Computed values

crystal & symmetry & system & method & remark & result \\
\hline
RhCo$_{3}$Ag$_{2}$ & P1, no. 1 & - & PBEsol & - & average volume per atom 13.2 A^3/atom \\
V$_{15}$W & Cmmm, no. 65 & - & AM05 & - & near-Fermi-level density of states (DOS, window half-width ≈ 0.4 eV) 1.601 states/eV per atom \\
LiRuBi2O6 & R3 & neutral Bi vacancy (site 1 of 2), 30-atom cell & vdW-DF-cx & not the ground state; doubtful: the moment doesn't fit the electron count, so bands are partly filled on this k-mesh & total spin moment m$_{s}$ of the cell 3.886 Bohr magnetons; highest spin magnetic moment among all atomic sites 1.013 Bohr magnetons \\
potassium hexabromoiridate(IV) (K$_{2}$IrBr$_{6}$) & C2/m, no. 12 & Br$_{\mathrm{Ir}}^{×}$ center, calculated in a cell of 36 atoms & HSE06 & doubtful & total spin moment m$_{s}$ of the cell 2 Bohr magnetons \\